Calculated properties

Compound; System; Theory; Remark; Result
amorphous mixed oxide of indium, gallium and zinc in the atomic proportions 1:1:2; "O atom (bonded to 2 Ga and 1 Zn; 2.76 Å from the defect) at an O vacancy holding one H (charge +1; as H on metal; the missing O was bonded to 2 Ga and 1 Zn; nearest metals Ga at 1.7 Å, Zn at 2.1 Å, Ga at 2.4 Å, Zn at 3.5 Å and Zn at 3.6 Å)"; r2SCAN; "such values missed their lab check; a learned potential made the glass"; "¹⁷O quadrupolar coupling constant C_Q 5.25 MHz; η (EFG) 0.09"
amorphous In-Zn oxide (In:Zn = 5:1); "O atom (bonded to 3 In and 1 Zn; 3.17 Å from the defect) at interstitial H (charge -1; as H on metal; nearest metals In at 1.9 Å, In at 1.9 Å, In at 3.2 Å, In at 3.2 Å and In at 3.5 Å)"; HSE06 on r²SCAN geometries; "such values missed their lab check; a learned potential made the glass; usually not the lowest form at this charge; includes a lasting rearrangement of the glass"; ¹⁷O quadrupolar coupling constant C_Q -1.69 MHz
amorphous In-Ga-Zn oxide (In:Ga:Zn = 4:1:1); "O atom (bonded to 3 In and 1 Ga; 2.65 Å from the defect) at an O vacancy with one H 2.6 Å away (charge -1; as H on metal; the missing O was bonded to 3 In and 1 Zn; the metals nearest to the vacant site are Ga at 1.7 Å, In at 1.7 Å, In at 2.5 Å, In at 2.9 Å and Zn at 3.2 Å)"; HSE06 on r²SCAN geometries; "such values missed their lab check; a learned potential made the glass; metals trap two of the electrons, and in HSE06 such forms are almost never as stable as charge +1"; ¹⁷O quadrupolar coupling constant C_Q 2.55 MHz
amorphous In-Ga-Zn oxide (In:Ga:Zn = 3:1:1); O atom (bonded to 2 In and 1 Zn at 1.82 to 2.07 Å), defect-free, quenched sample 6; r²SCAN with semicore states; "such values missed their lab check; a learned potential made the glass"; ¹⁷O quadrupolar coupling constant C_Q 4.17 MHz
Ga2O3 in the amorphous state; "O atom (bonded to 3 Ga; 2.89 Å from the defect) at interstitial H (charge -1; as a hydroxyl; nearest metals Ga at 2.4 Å, Ga at 2.4 Å, Ga at 2.9 Å, Ga at 3.3 Å and Ga at 3.4 Å)"; r2SCAN; "such values missed their lab check; a learned potential made the glass; metals trap two of the electrons; includes a lasting rearrangement of the glass"; "¹⁷O quadrupolar coupling constant C_Q 4.43 MHz; η (EFG) 0.63"
amorphous In-Ga-Zn oxide (In:Ga:Zn = 1:4:1); "O atom (bonded to 1 In and 2 Ga; 2.98 Å from the defect) at an O vacancy holding one H (charge +1; as H on metal; the missing O was bonded to 1 In, 1 Ga and 1 Zn; nearest metals Ga at 1.9 Å, In at 2.2 Å, Zn at 2.2 Å, Ga at 3.4 Å and Ga at 3.6 Å)"; LAK on r²SCAN geometries; "such values missed their lab check; a learned potential made the glass"; ¹⁷O quadrupolar coupling constant C_Q 5.03 MHz
a-InZnO (In:Zn = 1:2); O atom (bonded to 2 In and 3 Zn at 2.07 to 2.31 Å), non-defective cell, melt-quench realization 4; r²SCAN with semicore states; "such values missed their lab check; a learned potential made the glass"; ¹⁷O quadrupolar coupling constant C_Q 2.62 MHz
a-InZnO (In:Zn = 1:1); "O atom (bonded to 4 In; 3.77 Å from the defect) at interstitial H (charge +1; as a hydroxyl; nearest metals In at 2.6 Å, In at 2.6 Å, In at 2.8 Å, Zn at 2.9 Å and Zn at 3.1 Å)"; r2SCAN; "such values missed their lab check; a learned potential made the glass; the sign means little, as η is near 1"; "¹⁷O quadrupolar coupling constant C_Q -2.27 MHz; η (EFG) 0.96"
amorphous Ga-Zn oxide (Ga:Zn = 5:1); "O atom (of a hydroxyl; neighbours Ga at 1.97 Å (which has 4 O), Ga at 2.22 Å (5 O), Zn at 2.22 Å (5 O); H at 0.972 Å; 0.97 Å from the defect) at interstitial H (charge -1; as a hydroxyl; nearest metals Ga at 2.2 Å, Zn at 2.5 Å, Ga at 2.5 Å, Ga at 2.7 Å and Ga at 3.1 Å)"; r2SCAN; "such values missed their lab check; a learned potential made the glass; metals trap two of the electrons; includes a lasting rearrangement of the glass; the sign means little, as η is near 1"; "¹⁷O quadrupolar coupling constant C_Q -4.90 MHz; η (EFG) 0.99"
a-GaZnO (Ga:Zn = 1:5); "O atom (bonded to 1 Ga and 2 Zn; 2.79 Å from the defect) at interstitial H (charge -1; as a hydroxyl; nearest metals Ga at 2.4 Å, Zn at 2.4 Å, Zn at 2.8 Å, Zn at 3.0 Å and Zn at 3.1 Å)"; HSE06 on r²SCAN geometries; "such values missed their lab check; a learned potential made the glass; metals trap two of the electrons, and in HSE06 such forms are almost never as stable as charge +1; includes a lasting rearrangement of the glass"; ¹⁷O quadrupolar coupling constant C_Q 5.48 MHz
a-InGaO (In:Ga = 3:1); O atom (bonded to 4 In at 2.15 to 2.43 Å), non-defective cell, melt-quench realization 5; r²SCAN with semicore states; "such values missed their lab check; a learned potential made the glass"; ¹⁷O quadrupolar coupling constant C_Q -3.12 MHz
a-InGaO (In:Ga = 2:1); O atom (bonded to 2 In and 1 Ga at 1.88 to 2.15 Å), non-defective cell, melt-quench realization 6; LAK on r²SCAN geometries; "such values missed their lab check; a learned potential made the glass"; ¹⁷O quadrupolar coupling constant C_Q 2.95 MHz
amorphous mixed oxide of indium, gallium and zinc in the atomic proportions 2:1:3; O atom (bonded to 4 Zn at 1.95 to 2.04 Å), non-defective cell, melt-quench realization 4; LAK on r²SCAN geometries; "such values missed their lab check; a learned potential made the glass"; ¹⁷O quadrupolar coupling constant C_Q 2.65 MHz
a-InZnO (In:Zn = 1:5); "O atom (bonded to 1 In and 2 Zn; 2.76 Å from the defect) at interstitial H (charge +1; as a hydroxyl; nearest metals Zn at 2.4 Å, Zn at 2.4 Å, Zn at 2.6 Å, Zn at 2.6 Å and In at 2.7 Å)"; LAK on r²SCAN geometries; "such values missed their lab check; a learned potential made the glass"; ¹⁷O quadrupolar coupling constant C_Q 2.81 MHz
amorphous mixed oxide of indium, gallium and zinc in the atomic proportions 2:1:2; O atom (bonded to 2 In and 1 Ga at 1.81 to 2.18 Å), non-defective cell, melt-quench realization 5; LAK on r²SCAN geometries; "such values missed their lab check; a learned potential made the glass"; ¹⁷O quadrupolar coupling constant C_Q 4.30 MHz
a-GaZnO (Ga:Zn = 1:2); "O atom (bonded to 4 Zn; 3.85 Å from the defect) at an O vacancy (charge 0; the missing O was bonded to 2 Ga and 2 Zn; nearest metals Ga at 1.5 Å, Zn at 1.5 Å, Ga at 1.9 Å, Zn at 2.9 Å and Ga at 3.5 Å)"; r2SCAN; "such values missed their lab check; a learned potential made the glass; the sign means little, as η is near 1"; "¹⁷O quadrupolar coupling constant C_Q 1.30 MHz; η (EFG) 0.92"